First-principles data

Within r2SCAN, the (110) surface of CaCo4 [I4/mmm] is found to have an E_surf of 1.63 J m⁻².